Simulation summary

Q: What does PBEsol+DMFT give for ScRhAu₂ (I-4m2)?
A: The maximum long-time d-shell magnetic moment in the paramagnetic phase is 0.061 μ_B, the largest instantaneous d-shell magnetic moment is 1.153 μ_B and the quasiparticle mass renormalisation is 1.075.

Q: What does PBEsol+DMFT give for a Rh_Fe center in isoferroplatinum (FePt₃) (1 in every 8 substituted) (remark: not the ground state)?
A: The maximum long-time d-shell magnetic moment in the paramagnetic phase is 2.934 μ_B and the largest instantaneous d-shell magnetic moment is 3.067 μ_B.

Task: estimate the PBEsol+DMFT result for a P_S center (site 1 of 5) in W₂V₂S₅Se₃ (P3m1) (20% P doping).
Answer: maximum long-time d-shell magnetic moment in the paramagnetic phase 0.536 μ_B and largest instantaneous d-shell magnetic moment 1.849 μ_B

Task: estimate the PBEsol+DMFT result for Pt₅Pd (P2/m).
Answer: maximum long-time d-shell magnetic moment in the paramagnetic phase 0.068 μ_B, largest instantaneous d-shell magnetic moment 0.785 μ_B and quasiparticle mass renormalisation 1.020

Task: estimate the PBEsol+DMFT result for the (110) surface of MgMnAu2 (Fm-3m) (4.5 Å film).
Answer: maximum long-time d-shell magnetic moment in the paramagnetic phase 3.885 μ_B and largest instantaneous d-shell magnetic moment 3.947 μ_B

Q: What does PBEsol+DMFT give for manganous sulfide (I-4m2)?
A: The maximum long-time d-shell magnetic moment in the paramagnetic phase is 4.757 μ_B and the largest instantaneous d-shell magnetic moment is 4.782 μ_B.

Task: estimate the PBEsol+DMFT result for a (100)-oriented Fe₂CoPdNi₂ surface (C2/m) (7.5 Å thick layer).
Answer: maximum long-time d-shell magnetic moment in the paramagnetic phase 2.737 μ_B and largest instantaneous d-shell magnetic moment 2.887 μ_B

Task: estimate the PBEsol+DMFT result for VCrMnGe (F-43m).
Answer: maximum long-time d-shell magnetic moment in the paramagnetic phase 0.822 μ_B and largest instantaneous d-shell magnetic moment 2.139 μ_B

Task: estimate the PBEsol+DMFT result for WTiSiGe₃ (C2).
Answer: maximum long-time d-shell magnetic moment in the paramagnetic phase 0.093 μ_B, largest instantaneous d-shell magnetic moment 1.631 μ_B and quasiparticle mass renormalisation 1.064

Q: What does PBEsol+DMFT give for the (0001) surface of MgNi3 (P63/mmc) (4.1 Å film)?
A: The maximum long-time d-shell magnetic moment in the paramagnetic phase is 0.367 μ_B, the largest instantaneous d-shell magnetic moment is 0.985 μ_B and the quasiparticle mass renormalisation is 2.631.

Task: estimate the PBEsol+DMFT result for a Pt_Ni center in NiAlS₂ (I-42d) (10% Pt doping).
Answer: maximum long-time d-shell magnetic moment in the paramagnetic phase 0.937 μ_B and largest instantaneous d-shell magnetic moment 1.044 μ_B

Q: What does PBEsol+DMFT give for Co6AlGe (P4/mmm)?
A: The maximum long-time d-shell magnetic moment in the paramagnetic phase is 1.684 μ_B and the largest instantaneous d-shell magnetic moment is 1.897 μ_B.